## Al17O21N3 (space group No. 1), Si_Al, crystallographic site 1a located at 0.65, 0.66, 0.68
r2SCAN with HSE06 band edges results
remark: further charges may be stable
unpaired-spin count for q = +1: 0.00
unpaired-spin count for q = 0: 1

## MgGaF5 (space group C2221), Li on Mg's site
r2SCAN with HSE06 band edges results
remark: further charges may be stable
unpaired-spin count for q = 0: 1
unpaired-spin count for q = -1: 0.00

## Cu2AlBS4 (space group No. 82), Ni_Cu, multiplicity 2, Wyckoff letter c, fractional position 0, 0.5, 0.25
r2SCAN with HSE06 band edges results
unpaired-spin count for q = +1: 2
unpaired-spin count for q = 0: 1
unpaired-spin count for q = -1: 0.00

## wurtzite AlN (space group No. 186), Be_Al
r2SCAN with HSE06 band edges results
remark: further charges may be stable
unpaired-spin count for q = 0: 1
unpaired-spin count for q = -1: 0.00